Calculated properties

According to SevenNet-l3i5 (machine-learned potential), GeSb3 (R-3m) has a min. optical phonon freq. at Γ (imag. as negative) of 46.77 cm^-1. According to optB88-vdW, LiZn2ScO4 (I-42m) has a min. optical phonon freq. at Γ (imag. as negative) of 152.6 cm^-1. At the HISS level, NaAlSe2 (C2/c) (-1.6% biaxial strain parallel to (001)) shows a min. optical phonon freq. at Γ (imag. as negative) of 64.14 cm^-1. At the GGA-PBEsol level, wurtzite BeS shows a min. optical phonon freq. at Γ (imag. as negative) of 156.9 cm^-1, a κl,avg (300 K) of 149.0 W/m·K, a lattice thermal conductivity κ⊥ (normal to c) at 300 K of 153.0 W/m·K, a κL along the c axis at 300 K of 141.0 W/m·K and a directionally averaged lattice thermal conductivity at 300 K without isotope scattering of 161.8 W/m·K. At the HSE06 hybrid DFT level, ScIrGa2 (Cmcm) shows a min. optical phonon freq. at Γ (imag. as negative) of 78.49 cm^-1. According to GGA-PBEsol, PtRh2Cd (Cmmm) (on the lattice of PtRh2Zn) has a min. optical phonon freq. at Γ (imag. as negative) of 77.03 cm^-1. According to r2SCAN meta-GGA, Li2SnO3 (Cmmm) (uniaxially strained by +2.4% along [100]) has a min. optical phonon freq. at Γ (imag. as negative) of 230.8 cm^-1. At the SevenNet-0 (machine-learned potential) level, CoSi (Pnma) (-0.5% uniaxial strain along [010]) shows a min. optical phonon freq. at Γ (imag. as negative) of 118.3 cm^-1. According to HSE06 hybrid DFT, VPd2Pt (P4/mmm) (-0.8% biaxial strain parallel to (100)) has a min. optical phonon freq. at Γ (imag. as negative) of 122.9 cm^-1. According to r2SCAN meta-GGA, AgHg2GaSe4 (I-42m) has a min. optical phonon freq. at Γ (imag. as negative) of 18.37 cm^-1. According to GGA-PBEsol, Zn2Hg4Se5Te (P3m1) has a min. optical phonon freq. at Γ (imag. as negative) of 16.95 cm^-1. At the PET-OMat-S (machine-learned potential) level, rhombohedral BiFeO3 (R3c) shows a min. optical phonon freq. at Γ (imag. as negative) of 85.70 cm^-1.